With r2SCAN (on a learned potential's structures, which DFT didn't relax again where its forces were small, with any size correction from that potential's own relaxations), we obtain for orthorhombic InVO4 (ion: H, by: interstitial, directions: 1) (remark: here with no correction for the supercell's size) an interstitial H migration barrier along the lowest-energy path of 0.08 eV. Calculations on Ta6MoN7 [P-6, No. 174] (ion: H, by: interstitial, directions: 1) with r2SCAN (on a learned potential's structures, which DFT didn't relax again where its forces were small, with any size correction from that potential's own relaxations) yield an interstitial H migration barrier along the lowest-energy path of 1.50 eV. Calculations on Ga2TiO5 [Pnma, No. 62] (ion: H, by: interstitial, directions: 1) with r2SCAN (on a learned potential's structures, which DFT didn't relax again where its forces were small, with any size correction from that potential's own relaxations) yield an interstitial H migration barrier along the lowest-energy path of 0.37 eV. Calculations on Al3VO6 [C2/c] with r2SCAN+U (on a learned potential's structures, which DFT didn't relax again where its forces were small, with any size correction from that potential's own relaxations) yield an interstitial H migration barrier along the lowest-energy path of 1.33 eV.